{"compound": "orthorhombic Hf4SiN2", "space_group": "#63", "method": "DFT (r2SCAN)", "absorption cross section per particle volume (C_abs/V) for a small sphere immersed in water, 400 to 700 nm [μm²/μm³]": 17, "absorption cross section per particle volume (C_abs/V) for a small sphere immersed in water, 700 to 1350 nm [μm²/μm³]": 5.2}
{"compound": "LaYGa2", "space_group": "P4/mmm", "method": "DFT (r2SCAN)", "absorption cross section per particle volume (C_abs/V) for a small sphere immersed in water, 400 to 700 nm [μm²/μm³]": 14, "absorption cross section per particle volume (C_abs/V) for a small sphere immersed in water, 700 to 1350 nm [μm²/μm³]": 3.4}